Calculated properties

[r2SCAN+rVV10] c-CeO2(111) (fluorite, Fm-3m, free-standing slab, 5 cation layers), with 3 HF taken up on each face per 51 Å² cell (remark: not checked against measurements): surface stress along the cell's 7.67 Å edge (positive if tensile) = -0.40 N/m, surface stress perpendicular to the cell's 7.67 Å edge (positive if tensile) = -0.46 N/m, magnitude of the shear surface stress along the cell's 7.67 Å edge = 0.00 N/m